First-principles data

[r²SCAN] orthorhombic CoAg₅ (No. 65) (remark: not the ground state): magnetization M = 0.33 μ_B/atom
[PET-OMat-S (machine-learned potential)] rhombohedral CrSbF₆ (No. 148), shear strain of +4.5% between the [11̄00] and [0001] directions (remark: without LO-TO splitting): maximum zone-center phonon frequency (no LO-TO splitting) = 539 1/cm
[HSE] L12 Pt3Ag (Pm-3m): electronic DOS in a window of about ±0.2 eV centered on the Fermi energy = 0.666 states/eV per atom
[HISS] BaPb2 (P-3m1): lowest zone-center optical phonon frequency (negative if imaginary) = 76.48 1/cm
[PBEsol+DMFT] trigonal Ta₅VCN₂ (No. 156): largest long-lived d-shell local moment in the paramagnetic state = 0.217 μB, largest instantaneous d-shell magnetic moment = 1.845 μB, mass enhancement factor = 1.098
[optPBE-vdW] monoclinic ZrSSe (No. 11), (100) in-plane biaxial strain of +1.5%: E(ε) − E(0) = 4.414 meV per atom, mean in-plane normal stress in the tension-positive convention = 1.893 GPa
[MACE-MPA-0 (machine-learned potential)] tetragonal Cs₂AgCl₇ (No. 139), +1.6% axial strain in the [001] direction: E(ε) − E(0) = 1.072 meV per atom, σ_uniaxial (tensile > 0) = 0.608 GPa
[MACE-MPA-0 (machine-learned potential)] Mg5S4Te (I-4m2), -1% biaxial strain in the (001) plane: average volume per atom = 25.2 Å3/atom
[r²SCAN] MnGa (Cmcm) (remark: without LO-TO splitting): maximum zone-center phonon frequency (no LO-TO splitting) = 258 1/cm
[OFR2] IrNiSi4 (P4/mmm): electronic DOS in a window of about ±0.2 eV centered on the Fermi energy = 0.187 states/eV per atom
[GGA-PBEsol] orthorhombic ordered ScGa₀.₅Al₁.₅ (No. 25): average volume per atom = 17.7 Å3/atom
[HISS] rhombohedral SrMgCu₂ (No. 166): computed bandgap = 0.00 eV
[PBEsol+DMFT] LaFe2Si (C2/m): largest long-lived d-shell local moment in the paramagnetic state = 1.158 μB, largest instantaneous d-shell magnetic moment = 2.021 μB, mass enhancement factor = 2.817
[SevenNet-0 (machine-learned potential)] monoclinic CsTaOCl₄ (No. 5): G_H = 5.94 GPa, Hill Young's modulus E_H = 15.10 GPa, ν (Hill average) = 0.272, polycrystalline longitudinal sound velocity = 2.224 km s⁻¹, transverse wave speed c_T in a polycrystalline solid = 1.246 km s⁻¹, Debye temperature from elastic constants = 134.0 K
[MACE-MPA-0 (machine-learned potential)] tetragonal CoCuSn₄ (No. 123): average volume per atom = 21.4 Å3/atom
[DFT-LDA] cubic ordered VW₀.₅Mo₀.₅ (No. 225), at 6 GPa (remark: without LO-TO splitting): maximum zone-center phonon frequency (no LO-TO splitting) = 309 1/cm